DFT results

Sb2SSeTe (space group P21/m), biaxially strained by +3% in the (010) plane, cell otherwise fixed by HLE16 -> computed smallest valence-to-conduction band gap at the same k-point 1.026 eV
CaMgSbH (space group P4/nmm), fixed CaMgBiH cell by TPSSh -> computed smallest valence-to-conduction band gap at the same k-point 1.584 eV
cubic SrF2 (space group Fm-3m) by GGA-PBEsol -> computed smallest valence-to-conduction band gap at the same k-point 6.971 eV
HfS2 (hafnium disulfide) (space group Pnma) by HISS -> computed smallest valence-to-conduction band gap at the same k-point 1.758 eV